{"compound": "β-Si₃N₄", "space_group": "P6₃/m", "system": "V_Si-V_N, N site, CN = 3 (Si), d_avg = 1.73 Å, M = 1 μB (q = 0), 0 μB (q = -1), metastable at q = -1", "method": "DD-r2SCAN + one-dimensional multiphonon theory with HSE06 coupling", "remark": "from an extrapolated curve; other routes probably dominate; such values missed their lab check badly, and real capture can be far faster", "hole capture cross section by direct multiphonon emission at 300 K for the defect in charge state -1 [cm²]": 7.5e-20}
{"compound": "bare Ir(111)", "system": "MoCl5 adsorbed, 1.02 nm² cell, gas at 10 Pa", "method": "transition-state theory on rev-vdW-DF2//r2SCAN+rVV10", "remark": "this method missed its lab check on desorption", "lg θeq for molecular adsorption at 250 °C, with no reactions considered": 0.0}
{"compound": "tin substituting for indium together with added hydrogen near the amorphous HfO₂/amorphous In₃GaZn₂O₈ interface", "system": "within non-crystalline In₃GaZn₂O₈, 3.1 Å from interface no. 1", "method": "HSE06", "remark": "one site in one model; not checked against measurements", "Eb(H) referenced to H interstitial 6.3 Å inside a-In₃GaZn₂O₈, bound > 0, EF = EV of a-In₃GaZn₂O₈ [eV]": -0.32, "H binding energy relative to interstitial H 6.3 Å into a-In₃GaZn₂O₈, positive if bound, EF at midgap of a-In₃GaZn₂O₈ [eV]": -0.32, "binding energy versus interstitial H 6.3 Å into amorphous In₃GaZn₂O₈, positive if bound, n-type limit with EF at the a-In₃GaZn₂O₈ CBM [eV]": -0.32}
{"compound": "free-standing (001) slab of polar orthorhombic (Pca21) Hf₀.₅Zr₀.₅O₂ with 6 cation layers", "system": "polar axis: c, cation order: alternating Hf/Zr planes, H₂O uptake per face: 2 per 26 Å² cell, face labels: by as-cut polarization", "method": "r2SCAN+rVV10", "remark": "not checked against measurements; the film left that phase as it relaxed, and what it became depends on the search; sensitive to the arrangement of H; the k-mesh can miss a band edge", "IE (positive polar face) [eV]": 6.73, "ionisation potential at the negatively polarised face [eV]": 6.73, "E_vac − E_CBM at the positive polar face [eV]": 2.37, "P− surface electron affinity [eV]": 2.36, "computed Eg (counting any surface states) [eV]": 4.36}
{"compound": "dissociative attachment process e + IrClBr₃ → Br⁻ + IrClBr₂ in the gas phase", "method": "B2GP-PLYP-D3(BJ)//ωB97X-D3(BJ)", "remark": "not checked against measurements; a ground state's spin is unsure", "thermodynamic threshold (T = 0 K) [eV]": -1.27}
{"compound": "alpha-quartz SiO₂", "space_group": "P3₂21", "system": "Cr_Si defect, charge 0, spin 1, about C2 symmetry, nucleus: O with 1 Si at 1.62 Å and 1 Cr at 1.74 Å, 1.74 Å from the atom with the most spin, mean of 2 alike, the higher in isotropic coupling's size of 2 such", "method": "HSE06", "principal component of A(¹⁷O) with the smallest absolute value [MHz]": 0.10, "¹⁷O principal hyperfine coupling constant (middle by magnitude) [MHz]": -2.79, "¹⁷O A-tensor eigenvalue of largest magnitude [MHz]": 8.02, "core-polarisation term of the isotropic ¹⁷O HFCC [MHz]": 2.04}
{"compound": "W(110) (clean surface)", "system": "reaction [I]* + HfCl4 → Cl* + [I]HfCl3 at a full inhibitor layer of iodoethane (bound by EtI → C2H4* + I* + ½ H2; 2.7 per nm²), supercell area 1.48 nm², p_gas = 10 Pa", "method": "transition-state theory on optB88-vdW//r2SCAN+rVV10", "remark": "not checked against measurements; no saddle was found; the products lie above the transition state; with estimated vibrations", "log10 γ (γ = reaction probability per collision) at 250 °C": -6.8}
{"compound": "gas-phase dissociative attachment (e + Sb(SH)₃ → SH + Sb(SH)₂⁻)", "method": "r2SCAN-D4//ωB97X-D3(BJ)", "remark": "not checked against measurements", "thermodynamic threshold (T = 0 K) [eV]": 0.73}
{"compound": "Al₀.₆₇Sc₀.₃₃N:Ga (16.7 cat%), layered hexagonal structure with the layers fixed flat", "system": "εxx = εyy = -2% referred to the wurtzite phase's (0001) plane, one SQS realization, Al₂₄Sc₁₆Ga₈N₄₈", "method": "HSE06 on r2SCAN+rVV10 geometries", "remark": "not checked against measurements", "energy relative to the wz film [meV per formula unit]": 410.1}
{"compound": "non-crystalline InGaZnO₄", "system": "O atom (bonded to 2 Ga and 1 Zn; to 1 In, 2 Ga and 1 Zn without the defect; 3.83 Å from the defect) at interstitial H (charge -1; as a hydroxyl; nearest metals Ga at 2.4 Å, Ga at 2.5 Å, Zn at 2.8 Å, Ga at 2.9 Å and Ga at 3.1 Å)", "method": "LAK on r2SCAN geometries", "remark": "such values missed their lab check; a learned potential made the glass; metals trap two of the electrons, and in HSE06 such forms are almost never as stable as charge +1", "¹⁷O C_Q [MHz]": 4.76}
{"compound": "Al₃Nb", "space_group": "I4/mmm", "system": "Nb on Al's site paired with one Al vacancy, D0_22 structure", "method": "r²SCAN", "remark": "not checked against measurements; uses lower magnetic states in which it wasn't relaxed", "activation volume of migration along the c axis [Å^3]": 1.0, "Vineyard attempt frequency along c [THz]": 19, "unstable-mode frequency (magnitude) at the saddle point for diffusion along [001] [THz]": 3.4}
{"compound": "amorphous Al2O3 with 7.2 OH per nm²", "system": "Mo(C6H6)2 adsorbed on a full inhibitor layer of (dimethylamino)trimethylsilane (bound by SiMe3(NMe2) + H* → SiC3H9* + C2H7N; 2.7 per nm²), 1.11 nm² cell", "method": "r2SCAN+rVV10", "remark": "not checked against measurements; a structure isn't fully relaxed; one patch of a glass that a learned potential made; the slab has a lower form", "molecular adsorption energy (negative if bound) [eV]": -0.63}
{"compound": "acetic acid (CH3COOH) on pristine In₀.₅Ga₀.₅As(110)", "system": "undissociated, 0.69 molecules/nm²", "method": "r2SCAN+rVV10", "remark": "the alloy is an ordered stand-in", "shortest adsorbate–surface O–Ga distance [Å]": 2.04, "largest C-O bond length change upon adsorption [Å]": -0.048, "largest O-H bond length change upon adsorption [Å]": 0.031, "largest change in C-C bond length on adsorption [Å]": -0.012}
{"compound": "gas-phase LaCl₂(SH) fragmenting into LaCl(SH) and atomic chlorine", "method": "PBE0-D3(BJ)//ωB97X-D3(BJ)", "remark": "not checked against measurements", "dissociation energy at 0 K [eV]": 5.26}
{"compound": "S-decorated O vacancy near the interface of amorphous SiO₂ on amorphous InGaZnO₄ (interface model 2)", "system": "within non-crystalline InGaZnO₄, 1.2 Å from interface no. 1", "method": "HSE06", "remark": "one site in one model", "integrated spin density in charge state +1 [Bohr magnetons]": 1, "nearest-neighbour distance of the S atom (S–Zn), q = +1 [Å]": 2.233, "partial charge of the sulfur atom from intrinsic atomic orbitals, charge state +1 [e]": -0.51, "maximum Hirshfeld spin moment on a single atom (S), charge state +1 [Bohr magnetons]": 0.55}
{"compound": "CH₃N adsorbate on the silicon-terminated (112) face of tetragonal-phase WSi₂", "method": "RPBE//rev-vdW-DF2", "remark": "the same calculation in rev-vdW-DF2 missed its lab check", "E_form (ref. CH₄(g), NH₃(g), H₂(g)) [eV]": 1.06}
{"compound": "gas-phase dissociative electron attachment e⁻ + SnMe3(SiCl3) → SnMe2(SiCl3) + CH3⁻", "method": "ωB97M-V//ωB97X-D3(BJ)", "remark": "not checked against measurements", "thermodynamic threshold (T = 0 K) [eV]": 2.88}
{"compound": "one Ir atom on free-standing pristine monolayer 1T-HfSe2", "system": "where it lands, in a periodic sheet of 48 atoms", "method": "r2SCAN+rVV10", "HOMO energy relative to the vacuum level on the atom's side [eV]": -5.52, "LUMO energy relative to the vacuum level on the atom's side [eV]": -5.18}
{"compound": "surface reaction Ru(cyclo[C(CHCH₃)CHCHCHCHCH])_ads → Ru_ads + cyclo[C(CHCH₃)CHCHCHCHCH]_ads on Ru(10-11)", "method": "RPBE//rev-vdW-DF2", "remark": "close to its periodic image, so may depend on the cell's size", "ETS − EIS, with the adsorbed reactant as initial state [eV]": 1.24}
{"compound": "gas-phase dissociative attachment (e + C₇F₈ → CF₃ + C₆F₅⁻)", "system": "parent molecule: octafluorotoluene", "method": "PBE0-D3(BJ)//ωB97X-D3(BJ)", "remark": "not checked against measurements", "thermodynamic threshold (T = 0 K) [eV]": 1.42}
{"compound": "Al(OH)₂⁺ formation from gas-phase AlF(OH)₂ (e⁻ + AlF(OH)₂ → Al(OH)₂⁺ + F + 2e⁻)", "method": "r2SCAN-D4//ωB97X-D3(BJ)", "remark": "not checked against measurements; a structure keeps a stray imaginary mode", "thermodynamic threshold (T = 0 K) [eV]": 14.00}
{"compound": "gaseous AsH2Cl", "system": "name: chloroarsine", "method": "ωB97M-V//ωB97X-D3(BJ)", "cation energy change on optimisation from the neutral molecule's geometry [eV]": -0.46}
{"compound": "HfO2", "space_group": "Pca21", "system": "Zr migration by the interstitial mechanism, path: the lowest for long-range travel along one line, charge +4", "method": "HSE06", "remark": "depends on the cell's size; a rival form or path lies close; not checked against measurements", "ΔP_min, lowest principal value of the transition-state elastic dipole tensor less the orientational average of the ground-state one (P > 0 for expansion) [eV]": -18.5, "ΔP2 (ΔP1 ≤ ΔP2 ≤ ΔP3), principal values of the saddle-point elastic dipole minus the orientation-averaged ground-state dipole, positive = expansive [eV]": -6.9, "largest principal value of the saddle-point elastic dipole tensor relative to the orientationally averaged ground-state dipole tensor (positive for lattice expansion) [eV]": 5.7}
{"compound": "a vacancy of S beside a vacancy of S in free-standing monolayer PdS2 (pentagonal)", "method": "HSE06", "remark": "a hybrid suits the metal reservoir poorly; not checked against measurements", "q = 0 formation energy w.r.t. α-S [eV]": 4.64, "formation energy of the neutral defect under S-rich conditions [eV]": 4.64, "formation energy of the neutral defect under Pd-rich conditions [eV]": 3.36}